r²SCAN+rVV10 gives HgSbAs (No. 160) a spectral reflectance R(λ) at 450 nm of 56 %, a spectral reflectance R(λ) at 550 nm of 49 %, a spectral reflectance R(λ) at 633 nm of 46 % and a spectral reflectance R(λ) at 650 nm of 45 %.

r²SCAN gives NbAu4Zn (No. 123) a K_0 of 156 GPa.

r²SCAN predicts that Ba3Al2F12 (No. 58) has an elastic stiffness constant C44 of 33.5 GPa, an elastic stiffness constant C55 of 27.6 GPa and an elastic stiffness constant C66 of 27.6 GPa.

r²SCAN predicts that ordered Mg2.5Zn0.5Al (No. 63) has an optical dielectric constant (real part, 633 nm) of -36 and a dielectric loss factor ε″ at 633 nm wavelength of 14.

r²SCAN gives WNi9In2 (No. 123) a theoretical band-gap energy of 0.00 eV.

r²SCAN gives Y5ScCu6 (No. 71) a ρλ product along the least favorable axis of 14.0 ×10⁻¹⁶ Ω m².

r²SCAN gives Pd2In (No. 62) a first-neighbor distance r(Pd–In) of 2.72 Å.

r²SCAN predicts that 3R-LiTiS2 (R-3m) has a shear modulus μ of 46.1 GPa, a Young's modulus (Y) of 112 GPa, a lateral contraction ratio ν of 0.22, a ρ_calc of 3.04 g cm⁻³, a bulk modulus B of 65.2 GPa and a universal anisotropy of 0.39.

r²SCAN predicts that Na2Ca3Al2F14 (No. 199) has a magnitude of e²qQ/h at the Ca site of 1.79 MHz, a highest Ca NQR frequency of 0.355 MHz, an aluminum electric field gradient (V_zz) of 0.108 ×10²¹ V/m², an EFG asymmetry (Al) of 0.00, a magnitude of e²qQ/h at the Al site of 0.383 MHz and a highest Al NQR frequency of 0.115 MHz.

r²SCAN predicts that Na3MnCr2Se6 (No. 12) has a mean Bader effective charge Q_B of Na of 0.85 e, a mean Bader effective charge Q_B of Mn of 1.22 e, a mean Bader effective charge Q_B of Cr of 1.29 e and a mean Bader effective charge Q_B of Se of -1.06 e.

r²SCAN predicts that the 121Sb Mössbauer effect in Ni3Sn5Sb (No. 10) has an antimony isomer shift referenced to InSb of -0.73 mm/s, a Sb quadrupole coupling constant of -5.98 mm/s, an antimony electric field gradient (V_zz) of 13.6 ×10²¹ V/m² and an EFG asymmetry (Sb) of 0.92.

r²SCAN+rVV10 predicts that CsSrDyCl6 (No. 149) has an effective mass of electrons of 4.30 m₀.